Calculated properties

Mg2Ge2PAs3 in C2 | PBEsol+D3 | mean electron mass: 0.09 m_e
PdNb2Se6 in C2/m | r2SCAN+D3(BJ) | density of states within about 0.4 eV of the Fermi level: 0.186 states/eV per atom